| Formula | Space group | Method | Remark | Energy of mixing from NaCl and LiCl in the Fm-3m structure [meV/atom] |
|---|---|---|---|---|
| NaLi3Cl4 | Pm-3m | r2SCAN | doubtful: the cell and its end members may not have kept one structure | 30.62 |
| NaLiCl2 | P4/mmm | PBE | doubtful: the cell and its end members may not have kept one structure | 38.74 |